First-principles data

In the lab, PtSrSb (P-6m2) shows a = 4.504, c = 4.507 Å (ordered AlB2 type). We ran r2SCAN meta-GGA on PtSrSb (P-6m2, #187) and found that its unit-cell parameter a is 4.531 Å and its c is 4.540 Å.
When substitutional Cu on the Zn site (CuZn) in ZnAg4 (C2/m, #12) (1/7 substitution) is calculated with PET-MAD-S 1.6 (machine-learned potential), the substitutional energy is 0.33 eV.
As measured, ZrSiO4 (phase not stated) has a band gap of 6.5 eV. When reidite (zirconium silicate) (I41/a, #88) is calculated with DFT-LDA, the calculated largest Eg near the Fermi energy is 4.183 eV and the calculated E_LUMO − E_HOMO is 4.183 eV.
When Al3GaTeSeS2 (Pm) is calculated with DFT-LDA, the formation energy is -0.62 eV atom⁻¹.